Task: estimate the PBE result for HfSnO4 [P2/c].
Answer: density ρ 6.988 g/cm3, mean NN distance 2.070 Å, a 5.694 Å, cell length b 5.692 Å, cell length c 6.032 Å and lattice parameter β (conventional cell) 118.6 degrees

Task: estimate the r2SCAN+D3(BJ)-ATM result for the (100) surface of anhydrite II (calcium sulfate) (10.5 Å film).
Answer: γ_surf 0.45 J m⁻²

Q: What does PBE give for an atomically thin sheet of PdTaNbS6 [Cm] (1 layer) (remark: doubtful: it includes the strain energy of another functional's geometry)?
A: The enthalpy of formation is -0.87 eV per atom.

Task: estimate the optB88-vdW result for Mo substituting for W in δ-WN [P-6m2] (1 in 18).
Answer: DOS within ~0.4 eV of EF 0.537 states/eV per atom

Q: What does LDA give for a sheet of InTe [R3m] (1 layer)?
A: The directionally averaged hole effective mass (harmonic mean) is 3.400 m_0.

Q: What does HSE06 give for the (0001) surface of potassium phosphide [P6_3/mmc] (20.3 Å film)?
A: The CBM depth below vacuum is 1.67 eV.

Q: What does PBE+D3(BJ) give for an atomically thin sheet of CoNiO4 [P2/m] (1 layer)?
A: The mean NN distance is 1.873 Å, the thickness t measured between outermost atomic centres is 1.885 Å, the a is 2.812 Å and the cell length b is 4.875 Å.

Q: What does r2SCAN give for an atomically thin sheet of Mo3NbV2S12?
A: The enthalpy of formation is -1.01 eV per atom.

Task: estimate the r2SCAN+rVV10 result for a sheet of W4S3O5 [Cm] (2 layers) (remark: doubtful).
Answer: CBM depth below vacuum 3.94 eV

Q: What does HSE03 give for an atomically thin sheet of arsenic triselenide [C2/m] (1 layer)?
A: The calculated lowest direct bandgap is 1.252 eV.
When bulk As2Se3 (phase not stated) is measured, the smallest direct gap is 2.2 eV (single crystal, optical absorption and photoconduction).

Task: estimate the SevenNet-l3i5 (machine-learned potential) result for MgCdHg3ZnTe6 [P1].
Answer: enthalpy of formation -0.38 eV per atom

Task: estimate the PW91 result for F_O (site 2 of 3) in theta-alumina (8.33% F).
Answer: net μ_spin per cell 0.999 Bohr magnetons and largest atomic spin magnetic moment 0.301 Bohr magnetons

Q: What does B3LYP give for a sheet of BiSbN2F2 [C2/c] (2 layers)?
A: The CBM depth below vacuum is 4.18 eV.

Task: estimate the r2SCAN result for TaNb2CN2 [Pm].
Answer: calculated bandgap energy 0.00 eV

Task: estimate the r2SCAN result for the (100) surface of Sr2ZrSnO6 [P4/mbm] (5.8 Å film).
Answer: E_vac − E_VBM 5.71 eV

Task: estimate the PBEsol result for an atomically thin sheet of InGaSTe.
Answer: a 3.956 Å, mean NN distance 2.582 Å, thickness t measured between outermost atomic centres 5.041 Å and average distance from Te to its 3 nearest neighbors 2.637 Å